First-principles data

## Pd5Sn (R32)
r2SCAN+SOC results
density of states within about 0.4 eV of the Fermi energy: 0.679 states/eV per atom

## PtNb (P4/mmm, tetragonal)
PBEsol results
density of states within about 0.4 eV of the Fermi energy: 0.615 states/eV per atom

## Al4CuNiCo2 (Pmm2, orthorhombic), Pt at the Co position (site 2 of 2), sublattice concentration 1/8
r2SCAN+SOC results
density of states within about 0.4 eV of the Fermi energy: 0.380 states/eV per atom

## CoSc6Te2 (P-62m, hexagonal)
r²SCAN results
density of states within about 0.4 eV of the Fermi energy: 1.024 states/eV per atom

## PtRu (P4/nmm, tetragonal)
r²SCAN results
density of states within about 0.4 eV of the Fermi energy: 0.919 states/eV per atom

## Zn4Pd2Ba3 (C2/m, monoclinic), Li at the Zn position (next to 1 Pd and 2 Zn), sublattice concentration 1/12
HSE06 results
density of states within about 0.4 eV of the Fermi energy: 0.534 states/eV per atom

## Bi2La4AsTe (P2/m, monoclinic)
r²SCAN results
density of states within about 0.4 eV of the Fermi energy: 0.340 states/eV per atom

## Hg4Ni (Im-3m, cubic), neutral Ni vacancy, supercell of 25 atoms
PBEsol results
density of states within about 0.4 eV of the Fermi energy: 0.373 states/eV per atom

## MoVTi2C4 (R3m, rhombohedral), Al at the Ti position (site 1 of 2), sublattice concentration 1/8
HSE06 results
remark: doubtful: the cells may differ in a second way, such as a distortion that only some of them made, so their differences needn't come from the stated change
density of states within about 0.4 eV of the Fermi energy: 0.210 states/eV per atom

## Al3Rh2Hf3 (P-62m, hexagonal), neutral H interstitial, supercell of 24 atoms
rMS-RPBEl results
density of states within about 0.4 eV of the Fermi energy: 0.443 states/eV per atom

## Sn6Zr2S11BrTe4 (Cm, monoclinic)
HSE12 results
density of states within about 0.4 eV of the Fermi energy: 0.177 states/eV per atom

## β-nickel monoaluminide, Cu at the Al position, sublattice concentration 1/16
r2SCAN+rVV10 results
density of states within about 0.4 eV of the Fermi energy: 0.458 states/eV per atom

## Mg4AuSn (R-3m), Zn substituting for Mg (10-fold site), 1 in 16
r²SCAN results
density of states within about 0.4 eV of the Fermi energy: 0.356 states/eV per atom

## Al2Ru3Ti (P4/mmm, tetragonal), neutral Al-on-Ru antisite defect (next to 8 Al), supercell of 24 atoms
SCAN results
density of states within about 0.4 eV of the Fermi energy: 0.407 states/eV per atom

## 2H-tantalum diselenide, Ge at the Ta position, sublattice concentration 1/8
TASK results
remark: doubtful: the cells may differ in a second way, such as a distortion that only some of them made, so their differences needn't come from the stated change
density of states within about 0.4 eV of the Fermi energy: 0.467 states/eV per atom

## Y4AsSe3 (Pm-3m, cubic), neutral As vacancy, supercell of 32 atoms
r²SCAN results
density of states within about 0.4 eV of the Fermi energy: 0.478 states/eV per atom

## Zr4HfC5 (C2/m, monoclinic), neutral O interstitial, supercell of 30 atoms
vdW-DF2 results
density of states within about 0.4 eV of the Fermi energy: 0.168 states/eV per atom

## TiWO4 (P21212, orthorhombic)
PBEsol results
density of states within about 0.4 eV of the Fermi energy: 0.574 states/eV per atom

## WNb3HfC5 (R3m, rhombohedral), neutral Hf-on-Nb antisite defect (site 1 of 3), supercell of 40 atoms
PBEsol results
density of states within about 0.4 eV of the Fermi energy: 0.321 states/eV per atom

## Pd2ZrSb (P63/mmc, hexagonal)
PBEsol results
density of states within about 0.4 eV of the Fermi energy: 0.552 states/eV per atom

## Zn2AgSc (F-43m, cubic), Pd at the Ag position, sublattice concentration 1/8
r²SCAN results
density of states within about 0.4 eV of the Fermi energy: 0.415 states/eV per atom

## RhIrMo2 (Pmm2, orthorhombic)
r²SCAN results
density of states within about 0.4 eV of the Fermi energy: 0.737 states/eV per atom

## Nb3TiC2N2 (I4/mmm, tetragonal), neutral interstitial N, supercell of 32 atoms
rev-vdW-DF2 results
density of states within about 0.4 eV of the Fermi energy: 0.379 states/eV per atom

## Al5Ag6 (Cm, monoclinic), Pb at the Al position (next to 4 Ag and 8 Al), sublattice concentration 1/15
HSEsol results
density of states within about 0.4 eV of the Fermi energy: 0.269 states/eV per atom